First-principles data

Co2PtNi3 intermetallic (P3m1) (-1.2% equibiaxial strain in (0001)) was studied in PBEsol+DMFT, where its largest lasting moment of a d shell in the paramagnet equals 1.164 μB, its largest instantaneous moment of a d shell equals 1.737 μB and its mass enhancement of the quasiparticles equals 2.617.